{"compound": "Ba2CuZnGa2", "space_group": "P-6m2, hexagonal", "method": "LDA+SOC", "density of states within about 0.2 eV of the Fermi level [states/eV per atom]": 0.966}
{"compound": "Au2CdPbS2Se2", "space_group": "Fmm2, orthorhombic", "system": "lattice fixed to that of Ag2CdPbS2Se2", "method": "r2SCAN+D3(BJ)", "density of states within about 0.2 eV of the Fermi level [states/eV per atom]": 0.387}
{"compound": "NbMoAs2", "space_group": "P3m1", "method": "DFT (LDA)", "density of states within about 0.2 eV of the Fermi level [states/eV per atom]": 0.515}
{"compound": "ScPt5S", "space_group": "P4/mmm, tetragonal", "method": "DFT (LDA)", "density of states within about 0.2 eV of the Fermi level [states/eV per atom]": 0.406}